* triclinic BaAg2SiSeS3 (space group P1), free carriers (electrons): HSE06 + SOC maximum PF/τ at 300 K with a Seebeck coefficient of at least 100 μV/K in magnitude 2.2 ×10¹⁰ W/(m K² s), maximum PF/τ at 600 K with a Seebeck coefficient of at least 100 μV/K in magnitude 7.1 ×10¹⁰ W/(m K² s), maximum PF/τ at 900 K with a Seebeck coefficient of at least 100 μV/K in magnitude 16 ×10¹⁰ W/(m K² s)